## LiNbO<sub>3</sub> (R3c), LiNbO<sub>3</sub>-type, uniaxial tension along [10-1-1], other stress components relaxed
r2SCAN results
Nb-O bond length (most elongated bond of this type) under a tensile strain of 0%: 2.135 angstrom
Nb-O bond length (most elongated bond of this type) under a tensile strain of 1%: 2.174 angstrom
Nb-O bond length (most elongated bond of this type) under a tensile strain of 2.5%: 2.235 angstrom
Nb-O bond length (most elongated bond of this type) under a tensile strain of 5%: 2.336 angstrom
Nb-O bond length (most elongated bond of this type) under a tensile strain of 7.5%: 2.440 angstrom
Nb-O bond length (most elongated bond of this type) under a tensile strain of 8.8%: 2.493 angstrom